Simulation summary

compound & symmetry & functional & remark & m$_e$* [m_e] \\
\hline
tetragonal LiCa$_2$NTe & P4/mmm & revTPSS & - & 0.26 \\
Ba3Be3AsP2H3 & R3 & WC & - & 1.28 \\
tetragonal MgSn$_2$S$_3$ & I4/mmm & PBEsol & doubtful: the gap is so narrow that the bands may be inverted & 0.11 \\
Ag2PbSiTe4 & I-42m & HSE06 & - & 0.72 \\
monoclinic Mg$_4$ZrSnO$_8$ & P2/m & PBEsol & - & 0.41 \\
orthorhombic Rb$_2$MgICl$_3$ & Immm & AK13 & - & 0.75 \\
Al2SeS & R3m & PBEsol+D3 & - & 0.44 \\
rhombohedral SnPb$_4$Se$_4$Te & R3m & N12 & doubtful: the gap is so narrow that the bands may be inverted & 0.12 \\
Cu2CdSiSe4 & I-42m & PBEsol & - & 0.05 \\
hexagonal HgSnS$_2$ & P6$_3$mc & rVV10 & - & 0.26 \\
InGa2BAs3P & Cm & r2SCAN & - & 0.10 \\
trigonal Sr$_4$B$_2$O$_6$BrCl & P3m1 & PBEsol & - & 0.47 \\
rhombohedral Pb$_2$CdSnSe$_4$ & R3m & r2SCAN & doubtful & 0.16 \\
monoclinic LaY$_3$TeSe$_3$At$_4$ & Cm & r2SCAN+D3(BJ) & doubtful & 2.13 \\
trigonal Ba$_2$CaBi$_2$ & P$\bar{3}$m1 & MN12-L & doubtful: the gap is so narrow that the bands may be inverted & 0.12 \\
monoclinic BaIn$_2$O$_4$ & P2$_1$/m & PBEsol & - & 0.32 \\